First-principles data

Calculations on orthorhombic Ta5Al (space group Cmmm) ([010] axis strained uniaxially by +1.5%) with r2SCAN-L yield a density of states within about 0.2 eV of the Fermi level of 0.991 states/eV per atom.
Calculations on Ni3Au2AgSn2 (space group Amm2) with PET-OMat-S (machine-learned potential) yield a shear modulus (Hill average) of 23.04 GPa, a Young's modulus (Hill average) of 64.57 GPa, a Poisson's ratio (Hill average) of 0.401, a longitudinal speed of sound in a polycrystal of 3.460 km/s, a transverse speed of sound in a polycrystal of 1.406 km/s and an elastic Debye temperature of 186.9 K.
Calculations on Pd2AuSn (space group P4/mmm) with hybrid DFT (HSE06) yield a lowest optical phonon at the zone centre (negative if imaginary) of 55.92 cm⁻¹.
With WC, we obtain for tetragonal Sr2FeMoO6 (space group I4/m) (remark: doubtful: it includes the strain energy of another functional's geometry) an energy of formation of -2.54 eV/atom.